Simulation summary

- NiZnS₄ (space group P2₁/c, no. 14), (010) face, thickness t = 5.7 Å: LDA work function 5.18 eV
- CuZr₂ (space group C2/m, no. 12), (110) face, thickness t = 6.0 Å: r²SCAN+D3(BJ)-ATM work function 3.37 eV
- Zr2CN (space group P4/mmm), (110) surface, 13.8 Å film: PBEsol work function 3.06 eV
- CoTi, (110) surface slab, thickness of about 12 Å, with substitution of the outermost Ti by Pt: PBEsol work function 5.02 eV